Calculated properties

According to WC, the (100) face of MgHg₂Te₃ [I4̄m2] (film thickness 9.2 Å) has an ionisation energy of 5.2 eV.
According to PBE, the (110) face of TlAs [F4̄3m] (film thickness 6.7 Å) has an ionisation energy of 4.7 eV.
According to PBEsol+D3, a sheet of CdBiO2Cl has an ionisation energy of 6.9 eV.
According to LDA, a sheet of GeSb2SeTe3 [R3m] (1 layer) (remark: doubtful) has an ionisation energy of 4.6 eV.
At the HSE06@PBE level, a (010)-cut slab of ordered Hf₀.₅Zr₀.₅O₂ (thickness t ≈ 10 Å (ordered-cell indices), Se substitution at the outermost O sites) shows an ionisation energy of 7.0 eV.
According to PBEsol, the (112̄0) face of CuPt-ordered InP₀.₅As₀.₅ [R3m] (film thickness 4.2 Å) has an ionisation energy of 5.2 eV.
At the HSE06@PBE level, a sheet of In2Se5 shows an ionisation energy of 5.9 eV.
According to PBE+D3(BJ), a (110)-cut slab of InAs (slab thickness of about 9 Å) has an ionisation energy of 4.9 eV.